formula & symmetry & functional & result \\
\hline
NaZnAs & P4/nmm & r2SCAN & atomic volume 20.2 A^3/atom \\
orthorhombic K2RbSe3 & Amm2 & r2SCAN+rVV10 & calculated E$_P$ at the smallest direct gap 0.11 eV \\